Computed values

calcium metavanadate (CaV2O6) (#147) was studied in DD-r²SCANH, where its calculated VBM–CBM gap equals 5.09 eV.